SnSi2 (I-4m2), +1.6% biaxial strain in the (110) plane
functional: LDA
energy relative to the unstrained structure: 4.599 meV atom⁻¹
⟨σ_∥⟩ (tension positive): 1.903 GPa

Hf2 Nb1 O8 Zr1 (Pmm2), biaxially strained by -0.8% in the (001) plane
functional: PBEsol
energy relative to the unstrained structure: 2.834 meV atom⁻¹
⟨σ_∥⟩ (tension positive): -4.911 GPa

cassiterite (SnO₂), uniaxial strain ε = +0.75% along [001]
functional: rigid-ion Morse (force field)
energy relative to the unstrained structure: 0.724 meV atom⁻¹
uniaxial stress (+ tensile, − compressive): 2.581 GPa

Pt1 Ru9 (P6̄m2), biaxially strained by -1.5% in the (101̄0) plane
functional: GFN1-xTB (tight binding)
energy relative to the unstrained structure: 7.622 meV atom⁻¹
⟨σ_∥⟩ (tension positive): -6.006 GPa

Re1 S1 Te1 (F4̄3m), shear strain of +1.5% between the [001] and [110] directions
functional: PET-OMat-S+D3(BJ) (machine-learned potential)
energy relative to the unstrained structure: 0.934 meV atom⁻¹
σ_shear: 0.947 GPa

Cl1 P1 Zn2 (P3m1), biaxially strained by +2% in the (0001) plane
functional: PBE+D3
energy relative to the unstrained structure: 6.883 meV atom⁻¹
⟨σ_∥⟩ (tension positive): 2.520 GPa

Heusler TiFe2Sn (Fm-3m), +1.12% shear strain between [001] and [110]
functional: PBE
energy relative to the unstrained structure: 0.572 meV atom⁻¹
σ_shear: 1.197 GPa

K1 Ni1 P1 S4 (P4₂/mnm), biaxially strained by +1% in the (001) plane
functional: r2SCAN
energy relative to the unstrained structure: 0.983 meV atom⁻¹
⟨σ_∥⟩ (tension positive): 0.638 GPa

Hg2 S1 Se1 (P3m1), uniaxial strain ε = +1% along [0001]
functional: vdW-DF
energy relative to the unstrained structure: 0.463 meV atom⁻¹
uniaxial stress (+ tensile, − compressive): 0.476 GPa

Pb6 S5 Se1 (C2/m), biaxially strained by +1.5% in the (001) plane
functional: PBEsol
energy relative to the unstrained structure: 3.493 meV atom⁻¹
⟨σ_∥⟩ (tension positive): 1.414 GPa

Pb3 S1 Se2 (C2/m), biaxially strained by +2.4% in the (001) plane
functional: r2SCAN
energy relative to the unstrained structure: 7.447 meV atom⁻¹
⟨σ_∥⟩ (tension positive): 1.726 GPa

Ga4Te2SeS (P3m1), -2.4% biaxial strain in the (0001) plane
functional: LDA
energy relative to the unstrained structure: 9.955 meV atom⁻¹
⟨σ_∥⟩ (tension positive): -2.723 GPa

Ti4VCN4 (Immm), -1.5% biaxial strain in the (001) plane
functional: PET-OMAD-S (machine-learned potential)
energy relative to the unstrained structure: 7.311 meV atom⁻¹
⟨σ_∥⟩ (tension positive): -8.530 GPa

As2 Nb1 Ta1 (Imm2), biaxially strained by -0.5% in the (001) plane
functional: PBEsol
energy relative to the unstrained structure: 0.954 meV atom⁻¹
⟨σ_∥⟩ (tension positive): -1.737 GPa

O9 Pb3 Ti2 Zr1 (Pmm2), uniaxial strain ε = -0.75% along [100]
functional: PBEsol
energy relative to the unstrained structure: 0.352 meV atom⁻¹
uniaxial stress (+ tensile, − compressive): -1.071 GPa

Hg1 S1 Se1 Zn1 (R3m), biaxially strained by +1% in the (0001) plane
functional: Stillinger-Weber (force field)
energy relative to the unstrained structure: 1.683 meV atom⁻¹
⟨σ_∥⟩ (tension positive): 1.137 GPa

MoSnSi (P3212), -3% biaxial strain in the (0001) plane
functional: PBEsol
energy relative to the unstrained structure: 31.90 meV atom⁻¹
⟨σ_∥⟩ (tension positive): -11.29 GPa

Mo1 S2 Se2 W1 (P3m1), biaxially strained by +2% in the (0001) plane
functional: PBE+D3(BJ)
energy relative to the unstrained structure: 11.46 meV atom⁻¹
⟨σ_∥⟩ (tension positive): 4.790 GPa

Co1 Ge1 Ni1 Si1 (P2₁), biaxially strained by +0.8% in the (001) plane
functional: SevenNet-l3i5 (machine-learned potential)
energy relative to the unstrained structure: 0.685 meV atom⁻¹
⟨σ_∥⟩ (tension positive): 1.130 GPa

W2Mo2S5Se3 (P3m1), +2.4% biaxial strain in the (0001) plane
functional: GFN1-xTB (tight binding)
remark: doubtful: it relaxed to a cell whose proportions differ from the given one's by over 8%
energy relative to the unstrained structure: 12.40 meV atom⁻¹
⟨σ_∥⟩ (tension positive): 4.402 GPa

Ge1 S2 (I4̄2d), uniaxial strain ε = +1% along [110]
functional: PBE
energy relative to the unstrained structure: 0.083 meV atom⁻¹
uniaxial stress (+ tensile, − compressive): 0.193 GPa

In4Te2SeS (Cm), -2.25% biaxial strain in the (100) plane
functional: PET-OMat-S (machine-learned potential)
energy relative to the unstrained structure: 4.926 meV atom⁻¹
⟨σ_∥⟩ (tension positive): -1.156 GPa

O8 Sc1 Si2 Ta1 (I4̄m2), uniaxial strain ε = -1% along [001]
functional: MACE-MPA-0+D3(BJ) (machine-learned potential)
energy relative to the unstrained structure: 1.296 meV atom⁻¹
uniaxial stress (+ tensile, − compressive): -3.953 GPa

Ge2 Nb1 Si6 Ti2 Zr1 (C222), biaxially strained by -0.8% in the (010) plane
functional: PW91
remark: doubtful: it includes the strain energy of another functional's geometry
energy relative to the unstrained structure: 8.126 meV atom⁻¹